cubic KNaMnH6 (F-43m)
functional: PBEsol
CBM effective mass: 2.24 m_0

monoclinic CuAsO4 (C2/m)
functional: rev-vdW-DF2
remark: doubtful
CBM effective mass: 6.73 m_0